First-principles data

ScMg4Pd5 (space group P4/mmm, no. 123) / r2SCAN / colour CIELAB (L*) 82 / colour CIELAB (a*) 1 / colour CIELAB (b*) 10 / colour CIELAB (C*) 10
Pd6Au2Zn (space group C2/m, no. 12) / r2SCAN / colour CIELAB (L*) 83 / colour CIELAB (a*) 1 / colour CIELAB (b*) 5 / colour CIELAB (C*) 5
AgAu2Bi (space group P4/mmm, no. 123) / r2SCAN / colour CIELAB (L*) 84 / colour CIELAB (a*) -1 / colour CIELAB (b*) 2 / colour CIELAB (C*) 2
PaRu2Au (space group P4/mmm, no. 123) / r2SCAN / colour CIELAB (L*) 76 / colour CIELAB (a*) 0.00 / colour CIELAB (b*) 3 / colour CIELAB (C*) 3
CoRuRh2 (space group P4/mmm, no. 123) / r2SCAN / colour CIELAB (L*) 90 / colour CIELAB (a*) 0.00 / colour CIELAB (b*) 1 / colour CIELAB (C*) 2
La4NiIn (space group C2/c) / r2SCAN / colour CIELAB (L*) 82 / colour CIELAB (a*) 0.00 / colour CIELAB (b*) 3 / colour CIELAB (C*) 3
ScCu8Zn4 (space group I4/mmm, no. 139) / r2SCAN / colour CIELAB (L*) 84 / colour CIELAB (a*) 8 / colour CIELAB (b*) 4 / colour CIELAB (C*) 9
Ba2Pt2GaSn3 (space group Cm) / r2SCAN / colour CIELAB (L*) 72 / colour CIELAB (a*) 1 / colour CIELAB (b*) 1 / colour CIELAB (C*) 2